Computed values

the aqueous oxidation of the Ge-Si bond of Ge(GeH3)(SiH3)(OH)-SiH3 (a cluster model of SiGe) by peracetic acid (3 further explicit waters, etchant at 1 mol/L, multistep oxidation) was studied in PBE0-D3(BJ)/SMD//B3LYP-D4 (remark: this method missed its lab check; ωB97M-V's barriers for Ge and SiGe are far above those from measured etch rates), where its Gibbs free energy barrier at 25 °C (largest rise from the reactants or any preceding minimum) equals 77.7 kJ/mol and its log10 of the per-bond transition state theory rate in s⁻¹ at 25 °C in 1 M etchant equals -0.8.